- monoclinic Pb2O3 (lead oxide) (P21/c), (001) surface, 14.4 Å slab: GGA-PBEsol IP 5.51 eV